KPtIO6 (space group P312) | G0W0 from r2SCAN (with r2SCAN's spin-orbit coupling added) | calculated minimum direct band gap (G0W0+SOC) 4.15 eV | calculated G0W0+SOC direct–fundamental gap difference 0.03 eV
TaO2Br (space group No. 63) | G0W0 from r2SCAN (with r2SCAN's spin-orbit coupling added) | calculated minimum direct band gap (G0W0+SOC) 3.66 eV | calculated G0W0+SOC direct–fundamental gap difference 0.00 eV
CsAlI4 (space group I-4) | G0W0 from r2SCAN (with r2SCAN's spin-orbit coupling added) | calculated minimum direct band gap (G0W0+SOC) 5.76 eV | calculated G0W0+SOC direct–fundamental gap difference 0.00 eV
antifluorite K2PtBr6 | G0W0 from r2SCAN (with r2SCAN's spin-orbit coupling added) | calculated minimum direct band gap (G0W0+SOC) 3.10 eV | calculated G0W0+SOC direct–fundamental gap difference 0.09 eV
LiAgF4 (space group No. 15) | G0W0 from r2SCAN (with r2SCAN's spin-orbit coupling added) | calculated minimum direct band gap (G0W0+SOC) 5.04 eV | calculated G0W0+SOC direct–fundamental gap difference 0.11 eV
BaCaIrH5 (space group P4/nmm) | G0W0 from r2SCAN (with r2SCAN's spin-orbit coupling added) | calculated minimum direct band gap (G0W0+SOC) 1.37 eV | calculated G0W0+SOC direct–fundamental gap difference 0.10 eV
CsRb4F5 (space group C2/m) | G0W0 from r2SCAN (with r2SCAN's spin-orbit coupling added) | calculated minimum direct band gap (G0W0+SOC) 9.67 eV | calculated G0W0+SOC direct–fundamental gap difference 0.19 eV
NaTl2AlF6 (space group Fm-3m) | G0W0 from r2SCAN (with r2SCAN's spin-orbit coupling added) | calculated minimum direct band gap (G0W0+SOC) 7.24 eV | calculated G0W0+SOC direct–fundamental gap difference 0.00 eV
LuOF (space group No. 14) | G0W0 from r2SCAN (with r2SCAN's spin-orbit coupling added) | calculated minimum direct band gap (G0W0+SOC) 7.35 eV | calculated G0W0+SOC direct–fundamental gap difference 0.07 eV
Ca2HIO6 (space group No. 1) | G0W0 from r2SCAN (with r2SCAN's spin-orbit coupling added) | calculated minimum direct band gap (G0W0+SOC) 5.64 eV | calculated G0W0+SOC direct–fundamental gap difference 0.16 eV
Cs2PbF6 (space group No. 164) | G0W0 from r2SCAN (with r2SCAN's spin-orbit coupling added) | calculated minimum direct band gap (G0W0+SOC) 7.46 eV | calculated G0W0+SOC direct–fundamental gap difference 0.00 eV
LiBaAs7 (space group No. 40) | G0W0 from r2SCAN (with r2SCAN's spin-orbit coupling added) | calculated minimum direct band gap (G0W0+SOC) 1.86 eV | calculated G0W0+SOC direct–fundamental gap difference 0.24 eV
TlCd(NO2)3 (space group No. 146) | G0W0 from r2SCAN (with r2SCAN's spin-orbit coupling added) | calculated minimum direct band gap (G0W0+SOC) 4.87 eV | calculated G0W0+SOC direct–fundamental gap difference 0.02 eV
irarsite (IrAsS) (space group No. 198) | G0W0 from r2SCAN (with r2SCAN's spin-orbit coupling added) | calculated minimum direct band gap (G0W0+SOC) 2.68 eV | calculated G0W0+SOC direct–fundamental gap difference 0.56 eV
CdZn2Se3 (space group No. 36) | G0W0 from r2SCAN (with r2SCAN's spin-orbit coupling added) | calculated minimum direct band gap (G0W0+SOC) 2.27 eV | calculated G0W0+SOC direct–fundamental gap difference 0.00 eV
Al2CO (space group No. 26) | G0W0 from r2SCAN (without spin-orbit coupling, for such light atoms) | calculated minimum direct band gap (G0W0+SOC) 4.19 eV | calculated G0W0+SOC direct–fundamental gap difference 0.03 eV
Rb2BeHfO4 (space group No. 82) | G0W0 from r2SCAN (with r2SCAN's spin-orbit coupling added) | calculated minimum direct band gap (G0W0+SOC) 6.18 eV | calculated G0W0+SOC direct–fundamental gap difference 0.00 eV
Sr2HgF6 (space group No. 164) | G0W0 from r2SCAN (with r2SCAN's spin-orbit coupling added) | calculated minimum direct band gap (G0W0+SOC) 5.54 eV | calculated G0W0+SOC direct–fundamental gap difference 0.17 eV
Lu2HgS2F4 (space group No. 164) | G0W0 from r2SCAN (with r2SCAN's spin-orbit coupling added) | calculated minimum direct band gap (G0W0+SOC) 3.37 eV | calculated G0W0+SOC direct–fundamental gap difference 0.45 eV
NaAlH4 (space group No. 63) | G0W0 from r2SCAN | calculated minimum direct band gap (G0W0+SOC) 6.01 eV | calculated G0W0+SOC direct–fundamental gap difference 1.08 eV
Ag2InGaTe4 (space group No. 82) | G0W0 from r2SCAN (with r2SCAN's spin-orbit coupling added) | calculated minimum direct band gap (G0W0+SOC) 0.99 eV | calculated G0W0+SOC direct–fundamental gap difference 0.00 eV
K2PtF6 (space group No. 164) | G0W0 from r2SCAN (with r2SCAN's spin-orbit coupling added) | calculated minimum direct band gap (G0W0+SOC) 6.85 eV | calculated G0W0+SOC direct–fundamental gap difference 0.03 eV
Sn2P2S6 (space group No. 148) | G0W0 from r2SCAN (with r2SCAN's spin-orbit coupling added) | calculated minimum direct band gap (G0W0+SOC) 2.63 eV | calculated G0W0+SOC direct–fundamental gap difference 0.27 eV
Na2SBr6 (space group No. 148) | G0W0 from r2SCAN (with r2SCAN's spin-orbit coupling added) | calculated minimum direct band gap (G0W0+SOC) 3.49 eV | calculated G0W0+SOC direct–fundamental gap difference 0.18 eV